| crystal | symmetry | theory | volume per atom [A^3/atom] |
|---|---|---|---|
| Zr₄In₂BN | P-3m1, No. 164 | MACE-MPA-0 (machine-learned potential) | 18.3 |